{"formula": "As substituting for Si at the Σ9 (221)[1-10] symmetric tilt grain boundary in diamond-cubic Si", "case": "substituting for Si 0.3 Å from the boundary plane, charge +1, one solute atom per 1.33 nm²", "xc": "r2SCAN meta-GGA", "remark": "not checked against measurements; no finite-size charge correction", "energy of the segregated solute minus that of the solute on a substitutional site in bulk Si [eV]": -0.08}